La3Pd3Se4(210) surface [I-43d]
functional: DFT (r2SCAN)
γ_surf: 0.60 J/m²

CaAg2Si2(112) surface [P4/nmm]
functional: DFT (r2SCAN)
γ_surf: 0.74 J/m²